DFT results

## bare (0001) face of ruthenium, reaction Hf(MeCp)2Me(OMe) → Hf(MeCp)2(OMe)* + Me* (Hf(MeCp)2Me(OMe) = methoxo(methyl)bis(methylcyclopentadienyl)hafnium) at a full inhibitor layer of butylphosphonic acid (bound by BuPO3H2 → PC4H10O3* + ½ H2; 5.7 per nm²), 10 Pa gas pressure, 1.57 nm² cell
transition-state theory on rev-vdW-DF2//r²SCAN+rVV10 results
remark: not checked against measurements; a surface atom is drawn up, over an unknown barrier; from a constrained structure, not a true saddle; the final products' energy is unknown; the reference layer relaxed to a lower form; the top may be a constrained point on the way into the layer; with estimated vibrations
log10 of the net turnover frequency in s⁻¹ at 150 °C, neglecting competing reactions: -82.1
log10 of the net turnover frequency in s⁻¹ at 250 °C, neglecting competing reactions: -67.3
log10 of the net turnover frequency in s⁻¹ at 350 °C, neglecting competing reactions: -57.2

## diffusion of the Cu vacancy along the metastable form of the coincidence interface of Al-terminated θ-CuAl2(001) with N-terminated WC-type TaN(0001), matched at 3:15 surface cells, rotated by 15°, TaN strained by 0.1% and -3.7%
DFT-PBEsol results
remark: the same calculation in r2SCAN missed its lab check; an idealized interface; the clean interface may be only metastable; a lower structure may exist
energy of the defect at the boundary minus that of the same defect in bulk CuAl2: -0.89 eV

## HZO (P-1, #2), N_{O} defect, at the 2i position of the ordered alloy, a site surrounded by 1 Hf, 2 Zr and 1 O atoms at 2.20 Å on average
DFT-r2SCAN results
number of unpaired electrons in the +5 charge state: 0.0
number of unpaired electrons in the +4 charge state: 1
number of unpaired electrons in the +2 charge state: 1
number of unpaired electrons in the 0 charge state: 1
number of unpaired electrons in the -1 charge state: 0.0
μ_N in the PAW sphere at defect charge state q = +4: 0.51 μ_B

## H2O adsorbed on H-terminated Si(111), with one H on each top Si atom, molecular adsorption, coverage 0.87 nm⁻²
CCSD(T)-corrected RPA+rSE//r²SCAN+rVV10 results
remark: not checked against measurements
adsorption energy, defined as E(adsorbate/surface) − E(surface) − E(free adsorbate): -0.09 eV

## an isolated pair of neutral Cd and Ba atoms, lowest electronic state found, classical scattering by the repulsive part of the potential, by centre-of-mass energy
scalar-relativistic ωB97M-V results
remark: not checked against measurements
momentum-transfer cross section at 100 eV: 5.69 Å²
momentum-transfer cross section at 300 eV: 3.63 Å²
momentum-transfer cross section at 1000 eV: 2.08 Å²
momentum-transfer cross section at 3000 eV: 1.12 Å²

## gas-phase dissociative electron attachment e⁻ + AlCl3(PMe3) → AlCl2(PMe3) + Cl⁻
PBE0-D3(BJ)//ωB97X-D3(BJ) results
remark: not checked against measurements
thermodynamic threshold (T = 0 K): 1.65 eV

## Mo(110) (clean surface), ordered monolayer of the alkyne C10H18 (R-C≡CH → RCC* + ½ H2, R = octyl)
rev-vdW-DF2 results
remark: this kind of calculation missed its lab check
surface density that minimises the energy per adsorbed molecule (3.58, 4.09 and 4.77 compared): 3.58 molecules/nm²

## AlIr (Pm-3m, #221), freestanding nanowire (growth direction [110], diameter 0.98 nm), modeled as a periodic Al12Ir12 cell of 24 atoms
PBEsol on rescaled r²SCAN geometries results
g(E_F), electronic density of states per atom at the Fermi level: 0.671 states/(eV atom)

## aqueous [Co(NH3)2(H2O)4]²⁺, octahedral, quartet
ωB97M-V/SMD//B3LYP-D4 with 12 explicit outer waters results
combined IAO charge of all outer-sphere H2O molecules: 0.43 e

## (100)-oriented Si0.5Ge0.5 with a 2×1 surface whose dimer atoms each carry one Cl, etch step (*Ge)2(*SiCl)GeCl + Cl2(g) → (*Ge)2GeCl2 + *SiCl2 (Cl2 breaking the Ge-Si dimer bond), reactant geometry at Ge: r(Ge–Cl) = 2.16, r(Ge–Ge) = 2.44 and 2.45, r(Ge–Si) = 2.47 Å, scissile bond 2.47 Å, A_cell = 1.22 nm²
rev-vdW-DF2//r²SCAN+rVV10 results
remark: r2SCAN+rVV10 missed its lab check on barriers; a lower path may exist; a state is metallic, and so sensitive to the k-mesh; one random arrangement of the alloy
activation barrier relative to the adsorbed reactants: 0.89 eV
energy of the transition state with respect to the infinitely separated reactants: 0.69 eV
reverse activation energy: 2.36 eV
overall barrier height (largest energy of any state relative to any preceding state): 0.89 eV

## gas-phase reaction SiH3N(C(CH3)(NCH3))(CH3) → SiH3NC(CH3)(NCH3) + CH3
PBE0-D3(BJ) results
remark: not checked against measurements; a species has a lower, rearranged form
ΔH_298K of reaction: 338.2 kJ/mol
reaction entropy at 298 K and 1 bar: 180 J/(mol K)

## LaOs2Si2 (I4/mmm)
RPBE results
remark: not checked against measurements
square of the intraband plasma energy along the a axis: 11.7 eV²
squared Drude plasma frequency (ħω_p)² along c: 27.5 eV²